Simulation summary

HSE06 hybrid DFT predicts that LiMgCl<sub>2</sub>Br in P2<sub>1</sub>/m has a lattice constant a of 6.557 Å, a lattice constant b of 3.813 Å, a lattice constant c of 9.502 Å, a density of 2.631 g/cm³, a mean distance to the nearest neighbour of 2.483 Å and a β of the conventional cell of 104.7 °.
HSE06 hybrid DFT predicts that a (010)-oriented film of Cu<sub>5</sub>Sb (~8 Å thick, outermost Sb replaced by As) has a calculated band gap of 0.00 eV.
HSE06 hybrid DFT gives a (100)-oriented Zr<sub>5</sub>Ru surface in C2/m (thickness t = 20.5 Å) a calculated band gap of 0.00 eV.
HSE06 hybrid DFT predicts that Ta substituting for Zr in Zr<sub>2</sub>RuPt<sub>3</sub>Si<sub>4</sub> in P-4m2 (1 out of 8) has a density of states within about 0.4 eV of the Fermi level of 0.224 states/eV per atom.
PET-OMat-S (machine-learned potential) gives neutral Hf on the Ga site in Hf<sub>2</sub>GaC in R3m (28-atom simulation cell, with respect to the elemental phases) a formation energy of 1.38 eV.
r2SCAN meta-GGA predicts that HfTi2C2 in R-3m has a volume of 13.1 Å³ per atom.
HSE06 hybrid DFT gives Sc substituting for Ca in brownmillerite-type dicalcium aluminate (1 out of 8) a lattice constant a of 14.19 Å, a lattice constant b of 5.413 Å, a lattice constant c of 5.253 Å, a mean distance from the doped site to its 7 nearest neighbours of 2.369 Å and a change in volume per atom of -0.681 %.
HSE06+D3(BJ) predicts that orthorhombic ordered RuCl2.5Br0.5 in #38 has a density of states within about 0.4 eV of the Fermi level of 0.474 states/eV per atom.